Computed values

Interstitial Na in monoclinic zirconium dioxide was studied in r²SCAN with HSE06 band edges (remark: further charges may be stable), where its ZPL energy for hole capture by the 0 charge state equals 4.69 eV, its E_rel (h⁺ capture at q = 0) equals 0.78 eV, its mean phonon energy ħω for hole capture at q = 0 equals 68 meV, its Huang–Rhys factor (lower bound) for hole capture in the 0 charge state equals 11.4, its classical barrier for nonradiative hole capture in charge state 0 equals 4.94 eV and its vertical emission energy for radiative hole capture by the 0 state equals 3.92 eV.